DFT results

Ti [P63/mmc], Se on Ti's site at the top of the slip by 1/3[-12-10] on (10-10) by r2SCAN meta-GGA (remark: not checked against measurements; this method probably overstates the magnetism) → E_seg at the site nearest the fault plane, negative for binding 0.042 eV, ΔE_seg (most favorable site near the fault, negative = segregation favored) -0.697 eV
ZrN [Fm-3m], V on Zr's site at the coherent twin boundary through the cations on (111) by r2SCAN meta-GGA (remark: not checked against measurements) → E_seg at the site nearest the fault plane, negative for binding 0.878 eV, ΔE_seg (most favorable site near the fault, negative = segregation favored) 0.018 eV, change in fault energy per 1% of sites, estimated for a dilute random solid solution 13.1 mJ/m²
Pt [#225], W_Pt at the unstable stacking fault along the 1/6[11-2] slip path on (111) by r2SCAN meta-GGA (remark: not checked against measurements; the reference site may not be converged) → E_seg at the site nearest the fault plane, negative for binding -0.028 eV, ΔE_seg (most favorable site near the fault, negative = segregation favored) -0.045 eV, change in fault energy per 1% of sites, estimated for a dilute random solid solution -5.3 mJ/m²
one indium atom incorporated on the aluminum sublattice in the outermost plane of the aluminum-terminated (100) face of NiAl by BEEF-vdW on rescaled rev-vdW-DF2 geometries (remark: the same calculation in rev-vdW-DF2 missed its lab check on pure metals; run without spin, though it may be magnetic) → E_segr from a like site at 5.7 Å depth to this site (negative if exothermic) -1.71 eV
one Hf atom replacing one Sc atom 2.6 Å under the Sc-terminated (010) face of ScSi, axes c < a < b by r2SCAN+rVV10 on rescaled rev-vdW-DF2 geometries (remark: the same calculation in rev-vdW-DF2 missed its lab check on pure metals; reference state: run without spin, though it may be magnetic) → E_segr from a like site at 4.8 Å depth to this site (negative if exothermic) 0.02 eV